Computed values

hydroxyl-covered monoclinic ZrO2(-111) with a bridging OH density of 4.5 × 10¹⁴ cm⁻², Cl atom (in ClMoO2; bonded to Mo) of the adsorbed product of the step O-H* + MoO2Cl2 → O-MoO2Cl* + HCl, adsorbate coverage of 0.75 per nm² by r²SCAN+rVV10 (remark: the product may have lower forms) → bonded Cl–Mo distance 2.28 angstrom, height relative to the topmost heavy atom of the surface before adsorption 3.2 angstrom
adsorbate-free W(110) against non-crystalline Si3N4 with 4.3 NH2 and 4.3 NH per square nanometre, initial uptake of tricarbonyl(cycloheptatriene)molybdenum after the inhibitor acetylacetone (enol) (100 Pa; a full layer wherever it stays), 10 Pa precursor partial pressure by transition-state theory on rev-vdW-DF2//r²SCAN+rVV10 (no better than guessing on published processes) (remark: this method missed its lab check on sticking probabilities; first steps on ideal surfaces, not a film's selectivity; one patch of a glass that a learned potential made; the slab has a lower form; this approach missed its lab check on selectivity; uptake on W(110) is rough) → log10 uptake rate on W(110) minus log10 uptake rate on Si3N4 at 150 °C -10.8, log10 uptake rate on W(110) minus log10 uptake rate on Si3N4 at 250 °C -9.3, log10 uptake rate on W(110) minus log10 uptake rate on Si3N4 at 350 °C -8.3
rutile TiO2 with 2 Ti replaced by Al and 1 oxygen vacancy in a supercell of 8 formula units, most stable configuration found, (101)-oriented film, -2% in-plane biaxial strain, P1 symmetry, axes of the ideal rutile cell, monodomain at 0 K and fixed strain by r²SCAN+rVV10 with PBEsol's Born charges and ε∞ (remark: this method missed its lab check; r2SCAN+rVV10 missed a lab check of how strain shifts anatase's soft mode; undoped rutile TiO2 comes out much too soft) → out-of-plane polarization change ΔP_⊥ under a field of 1 MV/cm applied in the softer sense 5.05 μC cm⁻², energy stored per unit volume at a through-thickness field of 1 MV/cm of the softer polarity 2.51 J/cm³
AlEt3 adsorbed on Si(100)-(2×1), with one Cl on each dimer atom, molecularly adsorbed at 0.85 per nm² by RPBE-D3//r²SCAN+rVV10 (remark: not checked against measurements; counts from the monomer, though the vapour can be largely dimers; at best metastable, as a reacted form is lower in r2SCAN+rVV10) → adsorption energy, defined as E(adsorbate/surface) − E(surface) − E(free adsorbate) -0.47 eV